Computed values

diamond cubic silicon in Fd-3m, manganese interstitial defect (Mn_i), charge +1, spin 2, about C3v symmetry, nucleus: Si with 4 Si at 2.35 to 2.43 Å and 1 Mn at 2.40 Å, 2.4 Å from the atom with the most spin
functional: r2SCAN on HSE06 geometries
net spin on the atom (in its Voronoi cell): 0.058 electrons